Calculated properties

Q: What does r2SCAN+rVV10 give for AlIn2As3 in I-4m2?
A: The E(VB) − E(VB−1) is 0.00 eV.